According to r2SCAN, a Zn atom (bonded to 4 O; 2.36 Å from the defect) at interstitial H (charge +1; as a hydroxyl; nearest metals Ga at 2.3 Å, Zn at 2.4 Å, Zn at 2.5 Å, Zn at 2.6 Å and In at 3.1 Å) in amorphous oxide with a metal composition of In:Ga:Zn = 1:1:2 (remark: not checked against measurements; a learned potential made the glass; without the cell's charged background, about 0.2 eV higher per unit of positive charge; with the core hole its sign may differ) has an initial-state Zn 1s core-level binding energy shift relative to the Zn average in the defect-free film of 0.31 eV and a Zn 1s binding energy shift in the initial-state approximation, relative to the same atom without the defect of 0.46 eV.